First-principles data

transition-state theory on HSE06-D3(BJ)//r2SCAN+rVV10 gives (cyclopentadienyl)trimethoxohafnium adsorbed on a full inhibitor layer of bis(dimethylamino)dimethylsilane (bound by SiMe2(NMe2)2 + H* → SiC4H12N* + C2H7N; 2.1 per nm²), less one molecule per cell, on amorphous SiO2 with 4.1 OH per nm² (1.45 nm² cell) (remark: not checked against measurements; one patch of a glass that a learned potential made; the reference layer relaxed to a lower form; the slab has a lower form; with estimated vibrations) an Arrhenius activation energy of molecular desorption at 250 °C of 0.84 eV, a log10(k_des/s⁻¹) for molecular desorption at 150 °C of 8.3, a log10(k_des/s⁻¹) for molecular desorption at 250 °C of 10.2 and a log10(k_des/s⁻¹) for molecular desorption at 350 °C of 11.5.
transition-state theory on rev-vdW-DF2//r2SCAN+rVV10 gives methoxo(methyl)bis(methylcyclopentadienyl)hafnium adsorbed on a full inhibitor layer of acetylacetone (enol) (bound by Hacac + OH* → C5H7O2* + H2O; 3.3 per nm²), less one molecule per cell, on amorphous HfO₂ surface with an OH density of 6.7 nm⁻² (1.19 nm² surface unit cell) (remark: not checked against measurements; one patch of a glass that a learned potential made; with estimated vibrations) an Arrhenius activation energy of molecular desorption at 250 °C of 0.64 eV, a log10(k_des/s⁻¹) for molecular desorption at 150 °C of 11.1 and a log10(k_des/s⁻¹) for molecular desorption at 250 °C of 12.6.
transition-state theory on optB88-vdW//r2SCAN+rVV10 predicts that 1,3-dimethylimidazol-2-ylidene adsorbed on amorphous Al₂O₃ surface with an OH density of 7.2 nm⁻² (1.11 nm² surface unit cell) (remark: not checked against measurements; one patch of a glass that a learned potential made; the slab has a lower form) has an Arrhenius activation energy of molecular desorption at 250 °C of 1.84 eV, a log10(k_des/s⁻¹) for molecular desorption at 150 °C of -3.9, a log10(k_des/s⁻¹) for molecular desorption at 250 °C of 0.3, a log10(k_des/s⁻¹) for molecular desorption at 350 °C of 3.1 and a log10(k_des/s⁻¹) for molecular desorption at 450 °C of 5.2.
transition-state theory on optB88-vdW//r2SCAN+rVV10 gives MoO2Cl2 adsorbed on a full inhibitor layer of dichlorodimethylsilane (bound by SiMe2Cl2 → SiC2H6* + 2 Cl*; 2.0 per nm²), less one molecule per cell, on bare W(110) (1.48 nm² cell) (remark: not checked against measurements; with estimated vibrations) an Arrhenius activation energy of molecular desorption at 400 °C of 4.27 eV, a log10(k_des/s⁻¹) for molecular desorption at 250 °C of -23.1, a log10(k_des/s⁻¹) for molecular desorption at 400 °C of -13.9 and a log10(k_des/s⁻¹) for molecular desorption at 550 °C of -8.1.
transition-state theory on HSE06-D3(BJ)//r2SCAN+rVV10 gives trichloro(propyl)silane adsorbed on a-Si₃N₄ surface bearing 4.3 NH₂ groups and 4.3 NH groups per nm² (1.16 nm² surface unit cell) (remark: not checked against measurements; one patch of a glass that a learned potential made; the slab has a lower form) an Arrhenius activation energy of molecular desorption at 250 °C of 0.73 eV, a log10(k_des/s⁻¹) for molecular desorption at 150 °C of 8.8, a log10(k_des/s⁻¹) for molecular desorption at 250 °C of 10.4, a log10(k_des/s⁻¹) for molecular desorption at 350 °C of 11.6 and a log10(k_des/s⁻¹) for molecular desorption at 450 °C of 12.3.
transition-state theory on rev-vdW-DF2//r2SCAN+rVV10 gives RuO4 adsorbed on a full inhibitor layer of benzenethiol (bound by PhSH → C6H5* + S* + ½ H2; 1.9 per nm²) on bare Ru(0001) surface (1.57 nm² surface unit cell) (remark: not checked against measurements; the inhibitors move aside, over an unknown barrier; with estimated vibrations) an Arrhenius activation energy of molecular desorption at 250 °C of 2.43 eV, a log10(k_des/s⁻¹) for molecular desorption at 150 °C of -11.2, a log10(k_des/s⁻¹) for molecular desorption at 250 °C of -5.7 and a log10(k_des/s⁻¹) for molecular desorption at 350 °C of -1.9.
transition-state theory on optB88-vdW//r2SCAN+rVV10 gives bis(ethylbenzene)molybdenum adsorbed on AlN(0001) with every outermost Al atom capped, 75% by NH₂ and 25% by NH₃ (1.00 nm² surface unit cell) (remark: not checked against measurements; a structure isn't fully relaxed; the polar slab has an unscreened field) an Arrhenius activation energy of molecular desorption at 250 °C of 1.05 eV, a log10(k_des/s⁻¹) for molecular desorption at 150 °C of 5.4, a log10(k_des/s⁻¹) for molecular desorption at 250 °C of 7.8, a log10(k_des/s⁻¹) for molecular desorption at 350 °C of 9.4 and a log10(k_des/s⁻¹) for molecular desorption at 450 °C of 10.5.
transition-state theory on r2SCAN+rVV10 gives MoCl5 adsorbed on a full inhibitor layer of ethanol (bound by EtOH → C2H5O* + ½ H2; 6.7 per nm²) on bare TiN(100) (1.78 nm² cell) (remark: not checked against measurements; each molecule is taken to wait as the bound ion; the adsorbed precursor is ionized, so this holds only at about one per cell; with estimated vibrations) an Arrhenius activation energy of molecular desorption at 400 °C of 1.43 eV, a log10 of the prefactor of molecular desorption in s⁻¹ at 400 °C of 16.8, a log10(k_des/s⁻¹) for molecular desorption at 250 °C of 3.0, a log10(k_des/s⁻¹) for molecular desorption at 400 °C of 6.1 and a log10(k_des/s⁻¹) for molecular desorption at 550 °C of 8.1.